At the rSCAN level, Ba<sub>2</sub>YInAg<sub>2</sub>S<sub>2</sub>Se<sub>4</sub> (space group C2/m, monoclinic) (remark: doubtful: it includes the strain energy of another functional's geometry) shows a BaYAgSSe<sub>2</sub>–BaInAgSSe<sub>2</sub> mixing energy (Cmcm endmembers as reference) of 1.249 meV/atom.